Simulation summary

Si5C (No. 44)
functional: DFT-PBEsol
volume: 16.3 A^3/atom